Calculations on Bi substituting for Sn in SnGeO4 (space group I-4m2) (1 in 5) with DFT-HSE06 yield a calculated occupied-unoccupied gap of 0.273 eV and a maximum local spin moment of 0.223 μB.
With DFT-HSE06, we obtain for double perovskite Cs2AgInBr6 a calculated occupied-unoccupied gap of 1.171 eV.
Calculations on Zn substituting for Ga (next to 1 As and 3 Sb) in Ga2AlAs2Sb (space group P3m1) (25% Zn) with DFT-PBEsol yield a calculated occupied-unoccupied gap of 0.000 eV.
Calculations on a neutral V_{Zr} center in scheelite ZrGeO4 (supercell of 24 atoms) with DFT-r2SCAN yield a calculated occupied-unoccupied gap of 0.000 eV.
Calculations on a neutral W vacancy in 2H-WS2 (space group P63/mmc) (under +2.4% of biaxial strain in the (0001) plane, 24-atom cell) with DFT-PBE yield a calculated occupied-unoccupied gap of 0.000 eV.
With DFT-PBEsol, we obtain for monoclinic ordered GeSe0.5Te0.5 (space group Cm, No. 8) a calculated occupied-unoccupied gap of 0.195 eV.
Calculations on Nb2AsP (space group P1) with r2SCAN+rVV10 yield a calculated occupied-unoccupied gap of 0.000 eV.
Calculations on a Ga_{Zn} center (site 3 of 5) in trigonal CdZn5S3Se3 (space group P3m1, No. 156) (x_Ga = 20%) with DFT (LDA) yield a calculated occupied-unoccupied gap of 0.000 eV.